First-principles data

Mo1 S8 Sn3 (Pm, no. 6) / rev-vdW-DF2 / theoretical density 4.423 g/cm³ / mean nearest-neighbour distance 2.498 Å / unit-cell parameter a 6.458 Å / lattice constant b 3.578 Å / unit-cell edge length c 11.51 Å / lattice parameter β (conventional cell) 90.84 °
GeSn3O4 (Cm), at 2 GPa / rev-vdW-DF2 / calculated minimum vertical band gap 1.673 eV
Pb2HfTiO6 (Amm2) / DFT (PBE) (remark: doubtful) / lattice constant b 8.059 Å / average nearest-neighbor distance at the 5-coordinate Hf site 2.063 Å
O9 Te2 V2 (Fdd2, no. 43), +1.5% biaxial strain in the (001) plane / DFT (PBEsol) (remark: doubtful) / direction-averaged hole mass mh (harmonic mean) 2.699 m0
In2CS (P3m1), -1% biaxial strain in the (0001) plane / PBE+D3(BJ) / atomic volume 20.8 Å³ per atom
Mn2Sb2Sn4O13 (Imm2) / PBE+U / magnetization M 0.29 μB/atom
Bi1 Sb1 Te3, ultrathin sheet, +0.75% biaxial strain in its plane / HSE06@PBE / calculated band gap 1.15 eV
La2 O6 Pb1 Sn1 (R-3, no. 148) / DFT (PBE) / calculated band gap 2.56 eV
Pt1 Si4 Ti3 (Pm, no. 6), -0.75% biaxial strain in the (010) plane / PET-OMAD-S (machine-learned potential) / strain-induced change in total energy 0.663 meV/atom / avg. in-plane stress (+ = tension) -0.469 GPa
Al1 In1 Sb2 (R3m, no. 160), +4.5% shear strain between [11-20] and [0001] / PET-OMat-S (machine-learned potential) / strain-induced change in total energy 4.109 meV/atom / shear stress τ 0.875 GPa
CdTe5 (Pmna) / PBE+D3(BJ) / longest Cd bond length in the first coordination shell 3.076 Å
Bi1 Zn1 (Pbca, no. 61), +1.6% biaxial strain in the (001) plane, other dimensions held / DFT (PBEsol) / mean nearest-neighbour distance 2.706 Å / shortest Bi–X distance (X in the first shell) 2.759 Å / longest Bi bond length in the first coordination shell 3.025 Å
Cl2 F1 Li3 (I4/mmm, no. 139) / MS2 / ΔHf -2.17 eV per atom
Al4 As3 B4 Sb5 (P3m1, no. 156) / DFT (PBE) / atomic volume 21.8 Å³ per atom
Mo2 S2 Se1 Te1 (P3m1, no. 156), +2% uniaxial strain along [0001] / PET-MAD-S 1.6+D3(BJ) (machine-learned potential) / atomic volume 20.5 Å³ per atom
O2 Sr1 Ti1 (R3m, no. 160) / DFT (PBEsol) / DOS near EF (about ±0.2 eV) 0.636 states/eV per atom / average vF 2.319 10⁵ m/s / spin polarization P close to the Fermi level -12.11 % / maximum atom-resolved spin moment 0.313 Bohr magnetons